Compound; System; Theory; Remark; Bader charge of Si (ground state) [e]; Bader charge of Si (with the core hole, counting its charge) [e]
α-cristobalite SiO2(101) with 4.9 Si-CH3 per nm²; "surface Si atom (bonded to 3 O, and to F of the adsorbate; 2.3 Å below the adsorbate-free surface's top heavy atom) beside reacted F2 (split into CH3F (with CH3 from the slab, with no bond to the surface) and F (on Si)), coverage 0.61 per nm²"; r²SCAN on r²SCAN+rVV10 geometries; other products may be lower; 3.24; 3.54
Si(110) with a full monolayer of H, one bound to each top Si atom; "surface Si atom (bonded to 3 Si, and to O of the adsorbate; level with the adsorbate-free surface's top heavy atom) beside reacted acetic acid (turned into C2H5O2 (with H from the slab, on Si)), surface coverage 0.80 nm⁻²"; r²SCAN on r²SCAN+rVV10 geometries; other products may be lower; 0.81; -0.36